Simulation summary

crystal, symmetry, functional, result
As3Mn2, "C2/m, No. 12", DFT (r2SCAN), Mn 3d orbital occupancy per atom 5.5; occupied Mn 3d band centre relative to EF -3.22 eV; As 4s orbital occupancy per atom 1.8; occupied As 4s band centre relative to EF -11.04 eV; As 4p orbital occupancy per atom 3.7; occupied As 4p band centre relative to EF -3.18 eV
In2AlF5, C2/c, r2SCAN+rVV10, F 2p orbital occupancy per atom 5.6; mean energy of the filled fluorine 2p states measured from the valence band edge -5.52 eV
AgAu6Mn2, "C2/m, No. 12", DFT (r2SCAN), Mn 3d orbital occupancy per atom 5.4; occupied Mn 3d band centre relative to EF -3.57 eV; Ag 4d orbital occupancy per atom 9.8; occupied Ag 4d band centre relative to EF -5.00 eV; Au 5d orbital occupancy per atom 9.7; occupied Au 5d band centre relative to EF -4.62 eV
InNi2U2, "P4/mbm, No. 127", DFT (r2SCAN), In 5s orbital occupancy per atom 1.0; occupied In 5s band centre relative to EF -5.77 eV; In 5p orbital occupancy per atom 1.9; occupied In 5p band centre relative to EF -2.29 eV
Rh4ScSn2, "R-3m, No. 166", DFT (r2SCAN), Sc 3d orbital occupancy per atom 1.8; occupied Sc 3d band centre relative to EF -2.90 eV; Rh 4d orbital occupancy per atom 8.5; occupied Rh 4d band centre relative to EF -2.36 eV; Sn 5s orbital occupancy per atom 1.3; occupied Sn 5s band centre relative to EF -8.22 eV
O24P6Sb3V, "R3, No. 146", r2SCAN+U, P 3p orbital occupancy per atom 1.0; mean energy of the filled phosphorus 3p states measured from the valence band edge -7.16 eV; O 2p orbital occupancy per atom 4.9; mean energy of the filled oxygen 2p states measured from the valence band edge -4.81 eV
C7H9NO6S, "P-1, No. 2", r2SCAN+rVV10, C 2p orbital occupancy per atom 2.7; mean energy of the filled carbon 2p states measured from the valence band edge -4.36 eV; H 1s orbital occupancy per atom 0.5; mean energy of the filled hydrogen 1s states measured from the valence band edge -6.35 eV; O 2p orbital occupancy per atom 4.8; mean energy of the filled oxygen 2p states measured from the valence band edge -3.24 eV
Mo5Ti4, "C2/m, No. 12", DFT (r2SCAN), Ti 3d orbital occupancy per atom 2.8; occupied Ti 3d band centre relative to EF -1.47 eV; Mo 4d orbital occupancy per atom 5.4; occupied Mo 4d band centre relative to EF -2.01 eV
Ca3Ga3Pd, "C2/m, No. 12", DFT (r2SCAN), Pd 4d orbital occupancy per atom 9.4; occupied Pd 4d band centre relative to EF -3.27 eV; Ga 4s orbital occupancy per atom 1.4; occupied Ga 4s band centre relative to EF -6.10 eV; Ga 4p orbital occupancy per atom 2.8; occupied Ga 4p band centre relative to EF -1.83 eV
TiW2, "P-3m1, No. 164", DFT (r2SCAN), Ti 3d orbital occupancy per atom 2.9; occupied Ti 3d band centre relative to EF -1.70 eV; W 5d orbital occupancy per atom 5.0; occupied W 5d band centre relative to EF -2.38 eV
La3YP4, P2/c, r2SCAN+rVV10, La 5d orbital occupancy per atom 1.9; La 4f orbital occupancy per atom 0.2; occupied La 4f band centre relative to EF -1.22 eV; Y 4d orbital occupancy per atom 1.8; P 3p orbital occupancy per atom 4.0; occupied P 3p band centre relative to EF -1.63 eV
IrNiSr2Zn6, "R-3m, No. 166", DFT (r2SCAN), Ni 3d orbital occupancy per atom 9.1; occupied Ni 3d band centre relative to EF -2.14 eV; Ir 5d orbital occupancy per atom 8.6; occupied Ir 5d band centre relative to EF -2.66 eV; Zn 3d orbital occupancy per atom 10; occupied Zn 3d band centre relative to EF -7.36 eV
PdSe4S2Br2, P-1, r2SCAN+rVV10, Pd 4d orbital occupancy per atom 9.0; mean energy of the filled palladium 4d states measured from the valence band edge -2.31 eV; Se 4p orbital occupancy per atom 3.9; S 3p orbital occupancy per atom 4.2; Br 4p orbital occupancy per atom 5.4; mean energy of the filled bromine 4p states measured from the valence band edge -2.21 eV
AgCl6PbRb2, "P21/c, No. 14", r2SCAN+rVV10, Rb 4p orbital occupancy per atom 6.0; occupied Rb 4p band centre relative to EF -9.89 eV; Ag 4d orbital occupancy per atom 9.7; occupied Ag 4d band centre relative to EF -2.92 eV; Pb 6s orbital occupancy per atom 1.8; occupied Pb 6s band centre relative to EF -6.83 eV
Co2CuLa, "R-3m, No. 166", DFT (r2SCAN), La 5d orbital occupancy per atom 2.3; occupied La 5d band centre relative to EF -2.34 eV; La 4f orbital occupancy per atom 0.2; occupied La 4f band centre relative to EF -1.82 eV; Co 3d orbital occupancy per atom 7.8; occupied Co 3d band centre relative to EF -2.35 eV
ErIn2Ni9, "P4/mbm, No. 127", DFT (r2SCAN), Er 5d orbital occupancy per atom 2.3; occupied Er 5d band centre relative to EF -2.86 eV; Ni 3d orbital occupancy per atom 8.8; occupied Ni 3d band centre relative to EF -2.13 eV; In 5s orbital occupancy per atom 1.2; occupied In 5s band centre relative to EF -6.85 eV